Computed values

We ran DD-PBE0 on HSE06 geometries on B on Si's site next to Mg on Si's site in 4H-SiC (P63mc) (4H polytype, charge 0, spin 3/2, on the quasi-cubic site of Si and the quasi-cubic site of Si, about C1 symmetry) (remark: such values missed their lab check; the ground state is unsure; not corrected for spin contamination; values under 150 MHz may be the supercell's; D's sign means little) and found that its axial ZFS DSS from the spin-spin interaction alone is -283 MHz and its absolute value of the rhombic ZFS parameter E (spin-spin part) is 80 MHz.